Within r²SCAN, Ce2U2B3C5 (space group Pmm2) (remark: doubtful: the cell and its end members may not have kept one structure) is found to have a mixing energy relative to U4B3C5 and Ce4B3C5 in the Pmm2 structure of 4.318 meV atom⁻¹.